Simulation summary

## gaseous YCl3(NMe3), name: trichloro(trimethylamine)yttrium
ωB97M-V//ωB97X-D3(BJ) results
Cl 3p character of the orbital vacated on vertical ionization: 99 %
√⟨r²⟩ of the orbital emptied upon vertical ionization: 2.7 angstrom